GGA-PBEsol gives B₄P₃Sb (space group #215) an electron effective mass of 0.29 m_e.